Computed values

- scheelite SrWO4 (I41/a), (001) surface, 11.8 Å film: DFT-PBEsol CBM depth below vacuum 2.94 eV
- M-yttrium tantalate, (010) surface plane, 16.6 Å film: revTPSS CBM depth below vacuum 3.41 eV
- ordered Si$_{0.25}$Ge$_{0.75}$ (Imm2, orthorhombic), (010) surface plane, 13.1 Å film, hydrogen-capped: DFT (LDA) CBM depth below vacuum 3.98 eV
- Ge$_{2}$N$_{2}$O (Cc, monoclinic), (010) surface plane, 5.4 Å film: DFT-PBE CBM depth below vacuum 4.45 eV
- GaTeCl, Sn substituting for Ga in a sheet, 1 in 12: AM05 CBM depth below vacuum 5.08 eV
- GeSiN$_{2}$O (Cm, monoclinic), (010) surface plane, 9.0 Å film: DFT-PBE CBM depth below vacuum 4.70 eV
- ordered Sb$_{2}$Se$_{0.5}$S$_{2.5}$ (Cm, monoclinic), two-dimensional crystal, 2 layers: PBE+D3(BJ) (remark: doubtful) CBM depth below vacuum 4.88 eV
- alpha-Ga2O3 (R-3c), (0001) surface, 4.5 Å film: DFT-PBEsol CBM depth below vacuum 3.73 eV [lab value: Ga2O3 (C2/m): electron affinity = 4 eV]
- ordered Sc$_{0.5}$Al$_{0.5}$N (R-3m, rhombohedral), (11-20) surface plane, 6.1 Å film: BLYP CBM depth below vacuum 2.12 eV
- In3Al2As5 (R3m), (11-20) surface, 8.4 Å film: r2SCAN+rVV10 CBM depth below vacuum 3.89 eV
- ordered In$_{0.5}$Ga$_{0.5}$N (P3m1, trigonal), (11-20) surface plane, 5.0 Å film: HSE06@PBE CBM depth below vacuum 4.50 eV
- 1T-tin diselenide, two-dimensional crystal, 1 layer: r2SCAN+D3(BJ) CBM depth below vacuum 5.26 eV [lab value: SnSe2 (P-3m1): electron affinity = 5.18 eV (n-type)]